Q: What does DFT-r2SCAN give for AgMgSr [Pnma]?
A: The net magnetic moment is 0.0 μB per atom.

Q: What does DFT-HSE06 give for BiAsSe3 [Pnma]?
A: The calculated least direct gap is 0.95 eV.

Task: estimate the DFT-r2SCAN result for α-samarium(III) sulfide.
Answer: density 5.73 g/cm³ and energy above competing phases -47 meV/atom
As measured, it has a density of 5.87 g/cm³ (type A).

Q: What does HSE06, as a correction to r²SCAN+rVV10 give for a (110)-oriented surface of ordered In0.75Ga0.25Sb [P-43m]?
A: The ionisation energy by HSE06 is 4.79 eV and the electron affinity by HSE06 at the most stable face is 4.14 eV.

Task: estimate the r²SCAN+rVV10 result for Bi2InAu3 [Cmcm].
Answer: bulk modulus 89 GPa

Task: estimate the DFT-r2SCAN result for Zr5C4 [P-1].
Answer: net magnetic moment 0.0 μB per atom

Q: What does DFT-r2SCAN give for Mn3W3B4 [Amm2]?
A: The bulk modulus is 274 GPa.

Task: estimate the DFT-r2SCAN result for a (100)-oriented surface of MgSrSi [Pnma].
Answer: surface energy 0.8 J/m²

Q: What does DFT-r2SCAN give for a (321)-oriented surface of A15 W3Si?
A: The surface energy is 2.9 J/m².

Task: estimate the r²SCAN+rVV10 result for InAsTe [Pnma].
Answer: net magnetic moment 0.0 μB per atom

Q: What does DFT-HSE06 give for Ca4As2S [Fd-3m]?
A: The calculated least direct gap is 1.48 eV and the calculated band gap with spin-orbit coupling is 1.43 eV.

Q: What does DFT-r2SCAN give for kappa-aluminium oxide?
A: The net magnetic moment is 0.0 μB per atom.

Q: What does PET-MAD give for a (0001)-oriented surface of AlTa4C3 MAX phase?
A: The adsorption energy of whole CO by a learned potential, which relaxed the structures is -2.58 eV.

Q: What does DFT-HSE06 give for NiMg3O4 [Pm-3m]?
A: The calculated band gap is 5.1 eV.

Task: estimate the DFT-r2SCAN result for Zn3SeS2 [P3m1].
Answer: density 4.56 g/cm³, energy above competing phases 11 meV/atom and cohesive energy 3.06 eV/atom

Task: estimate the DFT-r2SCAN result for A15 Ta3Sb.
Answer: bulk modulus 199 GPa

Q: What does DFT-r2SCAN give for UPt [Cmcm]?
A: The net magnetic moment is 0.0 μB per atom.
When it is measured, the saturation moment per atom is 0.113 μB (CrB type).

Q: What does DFT-r2SCAN give for BaOsGa3 [Pm-3m]?
A: The density is 7.82 g/cm³, the energy above competing phases is -42 meV/atom, the cohesive energy is 4.20 eV/atom and the states at Fermi level is 0.37 per eV per atom.

Task: estimate the HSEsol result for SrZn2O3 [Cmc21].
Answer: calculated band gap 3.3 eV

Task: estimate the r²SCAN+rVV10 result for Rb2AgNbSe4 [Fddd].
Answer: static permittivity that screens a point charge 7.0

Q: What does DFT-r2SCAN give for the (11-20) surface of Sr3NiPtO6 [R-3c]?
A: The ionization potential is 2.8 eV.

Task: estimate the r²SCAN+rVV10 result for SrLi2I4 [Pnma].
Answer: volume 33 Å³ per atom

Q: What does RPBE give for the (112) surface of GaAlSb2 [P-4m2]?
A: The adsorption energy of whole H2O in RPBE is -0.64 eV.

Q: What does r²SCAN+rVV10 give for a (001)-oriented surface of La5Sb4I [Immm]?
A: The work function is 2.1 eV.

Task: estimate the the study of a defect (r²SCAN, against HSE06's band edges) result for a Mn-for-Ti substitution in orthorhombic perovskite calcium titanium oxide.
Answer: defect's formation energy in mid-gap, under the growth that favours it -0.21 eV and defect's formation energy in mid-gap on its cheapest site, under the growth that favours it -0.21 eV

Task: estimate the r²SCAN+rVV10 result for a (010)-oriented surface of SnBeAsP [Cc].
Answer: semilocal electron affinity 4.19 eV and semilocal ionisation energy 5.16 eV

Task: estimate the r²SCAN+rVV10 result for the (100) surface of Sm4O4Se3 [Amm2] (against: Si) (remark: a learned potential puts a cut that couldn't be used 0.13 J/m² lower; 4f levels left out).
Answer: semilocal ionisation energy 5.00 eV and semilocal electron affinity 3.38 eV

Q: What does DFT-r2SCAN give for IrZrAs [Pnma] (elements: metals)?
A: The energy of the cheapest swap of two unlike atoms is 2.71 eV.

Q: What does DFT-r2SCAN give for IrRb4O4 [C2/m]?
A: The volume is 21 Å³ per atom.

Q: What does an optimally tuned hybrid with spin-orbit coupling give for ordered Ba0.5Sr0.5Hf0.5Zr0.5O3 [F-43m]?
A: The calculated band gap is 5.7 eV.

Task: estimate the DFT-r2SCAN result for Al2GaFe3 [Pmmm].
Answer: bulk modulus 137 GPa

Task: estimate the r²SCAN+rVV10 result for In4AgSr [Cmcm].
Answer: formation energy -0.4 eV per atom